DFT results

1. TiRuP (P-62m), r2SCAN structure: r2SCAN+SOC resistivity–mean free path product for transport along a, constant-λ approximation 28.5 ×10⁻¹⁶ Ω m², ρ₀λ product along c (constant mean free path approximation) 8.00 ×10⁻¹⁶ Ω m², ρ×λ figure of merit (constant mean free path, from the isotropic average of the conductivity tensor) 15.4 ×10⁻¹⁶ Ω m²
2. K4Au7Ge2 (R-3m), r2SCAN structure: PBEsol resistivity–mean free path product for transport along a, constant-λ approximation 50.9 ×10⁻¹⁶ Ω m², ρ₀λ product along c (constant mean free path approximation) 29.5 ×10⁻¹⁶ Ω m², ρ×λ figure of merit (constant mean free path, from the isotropic average of the conductivity tensor) 41.0 ×10⁻¹⁶ Ω m²
3. Rh2BaGe2 (I4/mmm), structure optimized with r2SCAN: r2SCAN+SOC resistivity–mean free path product for transport along a, constant-λ approximation 36.3 ×10⁻¹⁶ Ω m², ρ₀λ product along c (constant mean free path approximation) 24.3 ×10⁻¹⁶ Ω m², ρ×λ figure of merit (constant mean free path, from the isotropic average of the conductivity tensor) 31.1 ×10⁻¹⁶ Ω m²
4. Ag5Sr (P6/mmm): r2SCAN (remark: not checked against measurements) resistivity–mean free path product for transport along a, constant-λ approximation 15.2 ×10⁻¹⁶ Ω m², ρ₀λ product along c (constant mean free path approximation) 8.20 ×10⁻¹⁶ Ω m², directionally averaged resistivity–mean free path product, constant-λ approximation 11.8 ×10⁻¹⁶ Ω m²
5. Hg (R-3m), structure optimized with r2SCAN: r2SCAN (remark: the lattice has imaginary phonons at 295 K in one or more functionals) resistivity–mean free path product for transport along a, constant-λ approximation 14.2 ×10⁻¹⁶ Ω m², ρ₀λ product along c (constant mean free path approximation) 10.4 ×10⁻¹⁶ Ω m², ρ×λ figure of merit (constant mean free path, from the isotropic average of the conductivity tensor) 12.6 ×10⁻¹⁶ Ω m²
6. AgPt5Si (P4/mmm), structure optimized with r2SCAN: r2SCAN resistivity–mean free path product for transport along a, constant-λ approximation 8.49 ×10⁻¹⁶ Ω m², ρ₀λ product along c (constant mean free path approximation) 8.07 ×10⁻¹⁶ Ω m², ρ×λ figure of merit (constant mean free path, from the isotropic average of the conductivity tensor) 8.34 ×10⁻¹⁶ Ω m²
7. TiP (P63/mmc), r2SCAN structure: r2SCAN resistivity–mean free path product for transport along a, constant-λ approximation 19.7 ×10⁻¹⁶ Ω m², ρ₀λ product along c (constant mean free path approximation) 30.2 ×10⁻¹⁶ Ω m², ρ×λ figure of merit (constant mean free path, from the isotropic average of the conductivity tensor) 22.3 ×10⁻¹⁶ Ω m²
8. 9R Li (R-3m), r2SCAN structure: HSE06 resistivity–mean free path product for transport along a, constant-λ approximation 9.94 ×10⁻¹⁶ Ω m², ρ₀λ product along c (constant mean free path approximation) 9.65 ×10⁻¹⁶ Ω m², ρ×λ figure of merit (constant mean free path, from the isotropic average of the conductivity tensor) 9.84 ×10⁻¹⁶ Ω m²
9. rutile OsO2, structure optimized with r2SCAN: LAK resistivity–mean free path product for transport along a, constant-λ approximation 16.4 ×10⁻¹⁶ Ω m², ρ₀λ product along c (constant mean free path approximation) 21.4 ×10⁻¹⁶ Ω m², ρ×λ figure of merit (constant mean free path, from the isotropic average of the conductivity tensor) 17.8 ×10⁻¹⁶ Ω m²
10. C14 Mg2Sr, structure optimized with r2SCAN: PBEsol resistivity–mean free path product for transport along a, constant-λ approximation 18.4 ×10⁻¹⁶ Ω m², ρ₀λ product along c (constant mean free path approximation) 22.8 ×10⁻¹⁶ Ω m², ρ×λ figure of merit (constant mean free path, from the isotropic average of the conductivity tensor) 19.7 ×10⁻¹⁶ Ω m²
11. CsCl-type BePd: HSE06 (remark: not checked against measurements; the lattice has imaginary phonons at 295 K in one or more functionals) ρ₀λ figure of merit in the constant-mean-free-path approximation 8.44 ×10⁻¹⁶ Ω m²
12. AlAu4 (P213), structure optimized with r2SCAN: r2SCAN ρ₀λ figure of merit in the constant-mean-free-path approximation 21.6 ×10⁻¹⁶ Ω m²